{"formula": "NaMg2InSe3S", "sg": "Cm", "xc": "r²SCAN+D3(BJ)", "remark": "doubtful: it includes the strain energy of another functional's geometry", "energy of mixing from NaMg2InSe4 and NaMg2InS4 in the I-42m structure [meV/atom]": 1.568}